monoclinic BiY3Se6 (Pm) by HSE06+D3(BJ) → atomic volume 27.0 A^3/atom
beta-Ga2O3 (C2/m), -0.8% axial strain in the [100] direction by r²SCAN → calculated band gap 2.94 eV [measured: unstrained Ga2O3 (C2/m): band gap 4.85 eV (300 K)]